Computed values

a-InGaZnO4 at a low density of 4.75 g/cm³, Ga atom (bonded to 4 O at 1.83 to 1.90 Å), no defects, quench #4
functional: DFT (r2SCAN)
remark: such values missed their lab check; a learned potential made the glass
⁷¹Ga quadrupolar coupling constant C_Q: 19.4 MHz
electric-field-gradient (EFG) asymmetry η: 0.51